Computed values

| Crystal | System | Functional | Remark | ΔEf (q = +1) from the H-terminated site [eV] |
|---|---|---|---|---|
| unsaturated bond on a Ge atom bonded to three O atoms, close to the interface of GeO₂ on Ge(111) | 5.9 Å inside amorphous GeO₂ from interface 2, EF set at EV of Ge, exchange with H₂ molecules | DFT-HSE06 | one site in one model; its depth differs with its charge; not checked against measurements | 0.93 |